Calculated properties

formula	space group	case	method	result
niobium vanadium selenide NbVSe4	Pm, #6	fixed NbMoSe4 cell	r2SCAN+D3(BJ)	nearest-neighbor distance averaged over all atoms 2.528 Å; average nearest-neighbor distance at the 6-coordinate V site 2.520 Å
C8H7BrO2Ru	P-1, #2	-	r2SCAN+D3(BJ)	maximum distance from H to its first-shell neighbors 1.094 Å
potassium yttrium iron chloride KYFeCl6	P312, #149	-	DFT-PBEsol	V/N 28.5 Å³/atom
tungsten molybdenum telluride WMo2Te6	C2/m, #12	+2.4% isotropic strain within the (001) plane	rVV10	V/N 27.6 Å³/atom